{"compound": "Al(N(CH3)2)2Cl adsorbed on Al/Cu-terminated θ-CuAl2(101)", "method": "detailed balance with unit sticking on optB88-vdW//rev-vdW-DF2", "remark": "the same calculation in rev-vdW-DF2 missed its lab check on binding energies", "log10(k_des/s⁻¹) at 200 °C": -6.6, "log10(k_des/s⁻¹) at 300 °C": -2.1, "log10(k_des/s⁻¹) at 400 °C": 1.1}
{"compound": "CH3CH(CH3)NCHCH3 adsorbed on Al/Cu-terminated η2-CuAl(001) (axes b < c < a)", "method": "detailed balance with unit sticking on rev-vdW-DF2", "remark": "this method missed its lab check on binding energies", "log10(k_des/s⁻¹) at 200 °C": 0.9, "log10(k_des/s⁻¹) at 300 °C": 4.0, "log10(k_des/s⁻¹) at 400 °C": 6.2}
{"compound": "SiHF3* on Si-terminated HfSi(210) (cell axes b < c < a)", "method": "detailed balance with unit sticking on rev-vdW-DF2", "remark": "this method missed its lab check on binding energies; some starts fell apart, so it may be short-lived", "log10(k_des/s⁻¹) at 200 °C": 6.1, "log10(k_des/s⁻¹) at 300 °C": 7.9, "log10(k_des/s⁻¹) at 400 °C": 9.2}
{"compound": "AlCl* on Al-terminated NiAl(100)", "method": "detailed balance with unit sticking on RPBE//rev-vdW-DF2", "remark": "the same calculation in rev-vdW-DF2 missed its lab check on binding energies", "log10(k_des/s⁻¹) at 200 °C": -9.8, "log10(k_des/s⁻¹) at 300 °C": -5.3, "log10(k_des/s⁻¹) at 400 °C": -2.2}
{"compound": "SiH3I adsorbed on Co/Si-terminated CoSi2(110)", "method": "detailed balance with unit sticking on r2SCAN+rVV10//rev-vdW-DF2", "remark": "the same calculation in rev-vdW-DF2 missed its lab check on binding energies", "log10(k_des/s⁻¹) at 200 °C": -1.3, "log10(k_des/s⁻¹) at 300 °C": 1.8, "log10(k_des/s⁻¹) at 400 °C": 3.9}
{"compound": "SiH2Br2* on Si-terminated Mo5Si3(110)", "method": "detailed balance with unit sticking on optB88-vdW//rev-vdW-DF2", "remark": "the same calculation in rev-vdW-DF2 missed its lab check on binding energies", "log10(k_des/s⁻¹) at 200 °C": 2.4, "log10(k_des/s⁻¹) at 300 °C": 4.9, "log10(k_des/s⁻¹) at 400 °C": 6.6}
{"compound": "CH3N(CH3)CH2CHCH2* on Al-terminated Ni2Al3(10-11)", "method": "detailed balance with unit sticking on r2SCAN+rVV10//rev-vdW-DF2", "remark": "the same calculation in rev-vdW-DF2 missed its lab check on binding energies", "log10(k_des/s⁻¹) at 200 °C": -9.6, "log10(k_des/s⁻¹) at 300 °C": -4.5, "log10(k_des/s⁻¹) at 400 °C": -0.9}
{"compound": "CH3OH* on Al-terminated D0₂₃ (tI16) ZrAl3(110)", "method": "detailed balance with unit sticking on RPBE//rev-vdW-DF2", "remark": "the same calculation in rev-vdW-DF2 missed its lab check on binding energies", "log10(k_des/s⁻¹) at 200 °C": 13.1, "log10(k_des/s⁻¹) at 300 °C": 13.6, "log10(k_des/s⁻¹) at 400 °C": 13.9}
{"compound": "Al/Ru-terminated RuAl(110) with adsorbed RuCl3", "method": "detailed balance with unit sticking on rev-vdW-DF2", "remark": "this method missed its lab check on binding energies; some starts fell apart, so it may be short-lived", "log10(k_des/s⁻¹) at 200 °C": -33.5, "log10(k_des/s⁻¹) at 300 °C": -24.4, "log10(k_des/s⁻¹) at 400 °C": -18.0}
{"compound": "CH2CF2/Rh(100)", "method": "detailed balance with unit sticking on rev-vdW-DF2", "remark": "this method missed its lab check on binding energies", "log10(k_des/s⁻¹) at 200 °C": 2.3, "log10(k_des/s⁻¹) at 300 °C": 4.8, "log10(k_des/s⁻¹) at 400 °C": 6.5}